Task: estimate the revTPSS result for W substituting for Ta in TaMoSe4 [P-6m2] (1 in 4) (remark: doubtful).
Answer: electronic density of states near the Fermi level (within about 0.4 eV) 0.300 states/eV per atom

Task: estimate the PBEsol result for C replacing N (next to 6 Mo) in molybdenum chromium nitride Mo3CrN4 [P-6m2] (1 in every 16 substituted) (remark: doubtful).
Answer: electronic density of states near the Fermi level (within about 0.4 eV) 0.536 states/eV per atom

Q: What does r²SCAN+D3(BJ) give for Cl replacing Se (site 4 of 4) in tantalum tungsten selenide TaWSe4 [P-3m1] (1 in every 24 substituted)?
A: The electronic density of states near the Fermi level (within about 0.4 eV) is 0.322 states/eV per atom.

Q: What does PBE give for ordered Hf0.5Ti0.5Se2 [P-3m1]?
A: The electronic density of states near the Fermi level (within about 0.4 eV) is 0.229 states/eV per atom.